First-principles data

amorphous InGaZnO4, O atom (bonded to 1 In, 1 Ga and 1 Zn at 1.84 to 2.06 Å), defect-free, quenched sample 3 by LAK on r²SCAN geometries (remark: such values missed their lab check; a learned potential made the glass) => nuclear quadrupole coupling constant C_Q of ¹⁷O 4.67 MHz